Q: What does r2SCAN give for Ni substituting for In in monoclinic indium niobate (P2/c, no. 13) (on 1 of 4 sublattice sites)?
A: The total spin magnetic moment of the cell is 3 μB and the maximum atom-resolved spin moment is 1.991 μB.

Task: estimate the PBEsol result for Ge substituting for N (site 2 of 3) in Ba2VN3 (Cmce) (1 in 12) (remark: doubtful).
Answer: total spin magnetic moment of the cell 0.124 μB and maximum atom-resolved spin moment 0.030 μB

Task: estimate the LDA result for a neutral F interstitial in CaZn3F8 (Cm) (36-atom cell) (remark: doubtful).
Answer: total spin magnetic moment of the cell 0.000 μB and maximum atom-resolved spin moment 0.000 μB

Q: What does PBEsol give for the neutral Ga vacancy (site 2 of 2) in trigonal GaBP$_2$ (P3m1, no. 156) (calculated in a cell of 32 atoms) (remark: doubtful: the moment doesn't fit the electron count, so bands are partly filled on this k-mesh)?
A: The total spin magnetic moment of the cell is 0.871 μB and the maximum atom-resolved spin moment is 0.050 μB.

Task: estimate the LDA result for neutral S on the Mo site in trigonal TiMoSTe$_3$ (P3m1, no. 156) (calculated in a cell of 54 atoms) (remark: doubtful).
Answer: total spin magnetic moment of the cell 0.000 μB

Task: estimate the HISS result for In substituting for Zn in tetragonal Mn$_2$RuZnN (P4/mmm, no. 123) (on 1 of 8 sublattice sites).
Answer: total spin magnetic moment of the cell 4.163 μB and maximum atom-resolved spin moment 3.542 μB

Task: estimate the r2SCAN result for a neutral Ni-on-Ru antisite in Ba3Ru2NiO9 (P-3m1) (30-atom cell) (remark: not the ground state).
Answer: total spin magnetic moment of the cell 12 μB and maximum atom-resolved spin moment 1.706 μB

Q: What does PBEsol give for the neutral B vacancy in rhombohedral RaB$_2$PbO$_6$ (R$\bar{3}$, no. 148) (calculated in a cell of 30 atoms)?
A: The total spin magnetic moment of the cell is 3 μB and the maximum atom-resolved spin moment is 0.917 μB.